DFT results

Task: estimate the DFT-r2SCAN result for LaTiN2 (Pmmn).
Answer: enthalpy of formation -1.7 eV/atom

Task: estimate the r2SCAN+rVV10 result for C12H11Br2NO2 (P-1).
Answer: bulk modulus K 14 GPa